Mo4Ba7O19 (C2/m) | hybrid DFT (HSE06) | magnetization M: 0.00 Bohr magnetons per atom
Lu2Se (P63/mmc) | DFT (r2SCAN) | magnetization M: 0.41 Bohr magnetons per atom
Sc7Pt2Te2 (Imm2) | r2SCAN+rVV10 (remark: the magnetic order is undecided) | magnetization M: 0.06 Bohr magnetons per atom
Ga3Ti10Sb3 (Fmm2) | DFT (PBEsol) | magnetization M: 0.00 Bohr magnetons per atom
IO3 (diiodine hexaoxide) (P-1) | r2SCAN+D4 | magnetization M: 0.00 Bohr magnetons per atom
FeSrN2 (P-1) | DFT (r2SCAN) | magnetization M: 0.00 Bohr magnetons per atom
ZnSc2 (I4/mmm) | vdW-DF3-opt2 | magnetization M: 0.00 Bohr magnetons per atom
GaNb8C4 (C2/m) | DFT (r2SCAN) | magnetization M: 0.00 Bohr magnetons per atom